DFT results

the gas-phase dissociative electron attachment e⁻ + NFBr2 → NFBr + Br⁻
functional: PBE0-D3(BJ)//ωB97X-D3(BJ)
remark: not checked against measurements
thermochemical threshold Eth(0 K): -2.21 eV

Pca2_1 HfO2:(Al,Ti) with 6.25% Al and 3.12% Ti on the cation sublattice and 1.56% charge-compensating V_O on the O sublattice, stress-free, one quasi-random Hf29Al2TiO63 cell, single domain, axis 1 the long one and 3 along the polarization as counted from fluorite
functional: HSE
remark: not checked against measurements
elastic constant C44: 74 GPa
elastic constant C55: 43 GPa
elastic constant C66: 96 GPa

Ti at the Σ11 (113)[1-10] symmetric tilt grain boundary in fcc Cu, 1.18 solute atoms per nm²
functional: GGA-PBEsol
remark: the same calculation in r2SCAN missed its lab check
solute segregation energy from its most stable site in bulk Cu to the most favourable segregation site (negative for exothermic segregation): -0.18 eV

H⁺ fragment ion production via e⁻ + TiH3Cl → TiH2Cl + H⁺ + 2e⁻ in the gas phase
functional: r²SCAN-D4//ωB97X-D3(BJ)
remark: not checked against measurements
thermochemical threshold Eth(0 K): 16.02 eV

wet-chemical scission of the tin silicate model compound Si(OH)3–OSn(OH)3 at its Si–O linkage by F⁻ in aqueous medium, 3 further explicit waters, etchant at 1 mol/L, associative path
functional: r²SCAN-D4/SMD//B3LYP-D4
remark: this method missed its lab check; includes the metal's uptake of water; the metal may hold too few waters; forms with a further bridge, which can be much lower, were left out
relative free energy of the product complex (PC) at 25 °C, with the sum of the isolated reactants set to zero: -58.1 kJ/mol

gaseous MoCp, name: (cyclopentadienyl)molybdenum
functional: ωB97M-V//ωB97X-D3(BJ)
remark: not checked against measurements
vertical electron affinity (VEA): 0.79 eV
adiabatic EA: 0.94 eV
anion vertical electron detachment energy (VEDE): 0.97 eV

elementary step SiCl2F2* → SiCl2F* + F* over the silicon-terminated (021) facet of C49-phase TiSi2 (axis convention a < c < b)
functional: harmonic transition-state theory on rev-vdW-DF2
remark: this method missed its lab check on barriers
log10 of the rate constant of the forward reaction in s⁻¹ at 200 °C: 3.3
log10 of the rate constant of the forward reaction in s⁻¹ at 300 °C: 4.8
log10 of the rate constant of the forward reaction in s⁻¹ at 400 °C: 5.9
log10(k_rev/s⁻¹) at 300 °C, per site at unit coverages: 0.4
common logarithm of the reaction probability per molecule striking the surface from the gas at 300 °C: -9.1

wz-GaN:Mg,Si with 16.7% Mg and 16.7% Si as percentages of all cation sites, stress-free, one quasi-random Ga32Mg8Si8N48 cell, single domain
functional: HSE
remark: not checked against measurements
elastic constant C11: 346 GPa
elastic constant C12: 128 GPa
elastic constant C13: 98 GPa
elastic constant C33: 358 GPa
elastic constant C44: 98 GPa

amorphous ternary oxide containing indium and zinc in a mole ratio of 5 to 1, In atom (bonded to 5 O at 2.06 to 2.22 Å), defect-free, quenched sample 2
functional: r²SCAN with semicore states
remark: such values missed their lab check, which had only other elements; a learned potential made the glass
¹¹⁵In C_Q: 144 MHz

gaseous NEt2, name: diethylaminyl radical
functional: ωB97M-V//ωB97X-D3(BJ)
adiabatic EA: 0.66 eV

oxygen impurity at the CSL Σ5 (310)[001] symmetric tilt boundary in fcc iridium, one solute atom per 0.94 nm²
functional: r²SCAN
remark: only its sign was checked against measurements
Rice-Wang embrittlement energy per solute atom, signed negative for embrittlers and positive for cohesion enhancers, solute not redistributed after cleavage: -2.03 eV
ΔW_sep per unit area, no solute redistribution after cleavage: -0.35 J/m2

reaction [RuCl2(CO)3]2(g) + 5/2 Si2H6(g) → Ru2Si3(s) + 2 SiCl2(g) + 6 CO(g) + 15/2 H2(g)
functional: optB88-vdW//rev-vdW-DF2
remark: this method missed its lab check, putting depositions too far uphill
reaction energy from total electronic energies: 2.59 eV
Gibbs reaction energy at 200 °C, all gases at 1 bar each: -5.56 eV
Gibbs reaction energy at 300 °C, all gases at 1 bar each: -7.09 eV
Gibbs reaction energy at 400 °C, all gases at 1 bar each: -8.61 eV

W(CO)6 on the hydroxylated (0001) surface of hexagonal La2O3 carrying 10.0 OH groups per nm², coverage 0.83 per nm², intact
functional: ωB97M-V//r²SCAN+rVV10
remark: not checked against measurements; one of several forms of this termination; the surface is metastable, as it has a lower form; a bond of the surface opens
adsorption energy, negative when adsorption is favourable: -1.21 eV

a 6-atom Ni cluster on Ru(0001), with a quarter layer of O in hcp hollows (2×2), lowest form found, unreacted with the surface
functional: RPBE
remark: the same calculation in r2SCAN+rVV10 missed its lab check; a larger cell may hold a lower, longer shape; rests on an intact structure that is metastable against reacting with the surface
energy gain per atom on clustering of isolated adatoms (positive if clustering is favourable): 0.44 eV
E_(N−1) + E1 − EN (adsorbed clusters and isolated adatom): 0.52 eV
excess energy per atom relative to the bulk metal: 0.67 eV
E_bind per atom, free-atom reference (positive = stable): 3.47 eV
energy cost of dividing into two surface-bound clusters with 4 and 2 atoms: 0.90 eV
energy cost of dividing into two surface-bound clusters with 3 and 3 atoms: 0.57 eV

heavily doped SiGe (F-43m) with 1.56% substitution of Ge by Tl ([Tl] = 3.7×10²⁰ cm⁻³), ordered alloy, periodic array of neutral dopants, at the undoped r2SCAN lattice, no spin-orbit coupling
functional: TASK on r²SCAN geometries
remark: not checked against measurements
distance of EF below the VB edge (undoped host, equal number of holes, jellium countercharge): 0.213 eV

[Zr(C5H7O2)(OH)3(H2O)](aq), distorted octahedral, singlet, ligand bound by 2 carbonyl O; ligand, in any protonation state: acetylacetonate
functional: B3LYP-D4/C-PCM with no outer waters
shortest bond length from Zr to the ligand's carbonyl O: 2.174 Å
longest bond length from Zr to the ligand's carbonyl O: 2.181 Å
shortest Zr–O(hydroxo) bond distance: 2.010 Å
Zr–OH bond length (max): 2.015 Å
Zr–OH2 bond length: 2.377 Å